First-principles data

Formula, Space group, Theory, Remark, Result
ZrFeGa5, P4/mmm, r2SCAN meta-GGA, -, elastic constant (C11) 203 GPa; elastic constant (C12) 40.9 GPa; elastic constant (C13) 70.6 GPa; elastic constant (C33) 183 GPa; elastic constant (C44) 59.2 GPa; elastic constant (C66) 53.2 GPa
Sc3NiIr2Al3 intermetallic, "P-62m, hexagonal", r2SCAN meta-GGA, -, elastic constant (C11) 164 GPa; elastic constant (C12) 125 GPa; elastic constant (C13) 128 GPa; elastic constant (C33) 150 GPa; elastic constant (C44) 71.0 GPa
Ag5Zn6 intermetallic, "Immm, orthorhombic", r2SCAN meta-GGA, -, elastic constant (C11) 152 GPa; elastic constant (C12) 73.5 GPa; elastic constant (C13) 86.1 GPa; elastic constant (C22) 122 GPa; elastic constant (C23) 88.2 GPa; elastic constant (C33) 98.9 GPa
lithium vanadium oxide (LiV2O5), "Pmn21, orthorhombic", r2SCAN+U, -, elastic constant (C44) 21.2 GPa; elastic constant (C55) 43.9 GPa; elastic constant (C66) 20.6 GPa
CoMn2Se4, C2/m, r2SCAN meta-GGA, -, elastic constant (C11) 112 GPa; elastic constant (C12) 52.1 GPa; elastic constant (C13) 50.1 GPa; elastic constant (C22) 121 GPa; elastic constant (C23) 52.0 GPa; elastic constant (C33) 118 GPa
Zr2RhGe, Pmc21, r2SCAN meta-GGA, -, elastic constant (C11) 207 GPa; elastic constant (C12) 119 GPa; elastic constant (C13) 135 GPa; elastic constant (C22) 237 GPa; elastic constant (C23) 98.5 GPa; elastic constant (C33) 179 GPa
ordered MgIn1.5Ga0.5, "Pmm2, orthorhombic", r2SCAN meta-GGA, elastically unstable, elastic constant (C11) 88.4 GPa; elastic constant (C12) 23.3 GPa; elastic constant (C13) 23.9 GPa; elastic constant (C22) 79.2 GPa; elastic constant (C23) 50.2 GPa; elastic constant (C33) 54.0 GPa
Y2Au3Zn6 intermetallic, "P-62m, hexagonal", r2SCAN meta-GGA, -, elastic constant (C11) 82.9 GPa; elastic constant (C12) 72.1 GPa; elastic constant (C13) 94.9 GPa; elastic constant (C33) 102 GPa; elastic constant (C44) 33.5 GPa